crystal; space group; case; theory; remark; result
c-BN; -; defect pair of a N vacancy defect and N-site C, charge +1, spin 1/2, about Cs symmetry, nucleus: C with 4 B at 1.49 to 1.62 Å, part of the defect, 4.1 Å from the atom with the most spin; DD-PBE0 on HSE06 geometries; -; "¹³C isotropic hyperfine parameter a_iso 0.64 MHz; ¹³C anisotropic hyperfine parameter b (A∥ = a + 2b) 4.51 MHz; Voronoi spin population of the atom 0.030 electrons"
orthorhombic SrBi₂Ta₂O₉; Cmc2₁, #36; Bi-site Ir; G0W0@r2SCAN + r2SCAN relaxation energies; "spin-orbit coupling matters here, and is left out; less sure for a partly filled d or f shell; the carriers may be the host's own; a charge may not be stable; the host's gap is unsure; not converged with the cell's size; not checked against measurements"; (4+/3+) thermodynamic transition level above the valence band edge 1.04 eV
amorphous In-Zn oxide (In:Zn = 1:2); -; "O atom (bonded to 1 In and 3 Zn; 2.78 Å from the defect) at an O vacancy holding two H (charge 0; as two H on metals; the missing O was bonded to 2 In and 2 Zn; nearest metals Zn at 1.9 Å, In at 2.4 Å, Zn at 2.6 Å, In at 2.8 Å and Zn at 3.0 Å)"; DFT (r2SCAN); "not checked against measurements; a learned potential made the glass; with the core hole its sign may differ"; "initial-state ΔBE(O 1s) vs. the O mean in the defect-free film 0.00 eV; initial-state oxygen 1s core-electron binding energy minus that of the same atom without the defect 0.02 eV"
bare (111)-oriented aluminum surface; -; "surface Al atom (bonded to 6 Al, and to F of the adsorbate; 0.4 Å above the adsorbate-free surface's top heavy atom) beside intact adsorbed WF6, coverage 0.91 × 10¹⁴ cm⁻²"; PBEsol ΔSCF on r2SCAN+rVV10 geometries; "its lab check passed, but had no case like this; partly dissociated, with a bond stretched by over 18%; at best metastable, as a reacted form is lower"; "Al 2p3/2 core-level binding energy relative to EF (calibrated against one experimental peak) 73.22 eV; Al 2p3/2 relative binding energy (substrate line set to zero) 0.57 eV"
Mn substituted at Al sites of the Al₃Sc(111)/graphene bilayer coincidence interface; -; energetically preferred site, 0.87 nm² of interface per solute atom, supercell of 3:16 surface unit cells, rotated 30°, graphene strain 1.8% and 1.8%; r2SCAN+rVV10; an idealized interface, with no sites tried inside the graphene; "r_min(Mn–Al) measured from the solute 2.82 angstrom; r_min(Mn–Sc) measured from the solute 2.92 angstrom; Bader charge of solute Mn -0.37 e; local magnetic moment of the Mn solute from Hirshfeld analysis 3.79 μB; Voronoi polyhedral volume of the Mn solute atom 16.9 Å^3"
an isolated pair of neutral Fe and Ge atoms; -; lowest electronic state found, head-on collision, by centre-of-mass energy; scalar-relativistic CCSD(T); not checked against measurements; classical turning point at 300 eV 0.773 angstrom
hydroxylated α-cristobalite SiO₂(101) (single silanols, 4.9 OH/nm²); -; band of the Hf-O stretch of OH bonded to Hf (one mode per cell) at the reacting site after the step Hf-O-H* + AlMe3 → Hf-O-AlMe2* + CH4 (earlier: HfCl4 binds at O-H and loses Cl as HCl, then H2O replaces the grafted group's Cl with OH, releasing HCl (three times)), in-plane cell area of 1.6 nm²; DFT (PBEsol); the product may have lower forms; mean length of the bonds involved in the stretch 1.979 angstrom
clean 2×1-reconstructed Si(001) surface; -; "band of the symmetric Si-Cl stretch of Cl bonded to Si (mixed with the motion of the slab's own bonds; Ge-Si stretch of Si bonded to three Cl and Ge; the lower in wavenumber of 2 such; one mode per cell) at the reacting site after the step SiHCl3(g) → SiCl3* + H* (at the two atoms of one dimer (bare Si and bare Ge)), in-plane cell area of 2.4 nm²"; DFT (PBEsol); "not checked against measurements; the product may have lower forms; less sure, as it couples to atoms that were held"; per-cell infrared absorption intensity for light polarized normal to the surface 0.1 km/mol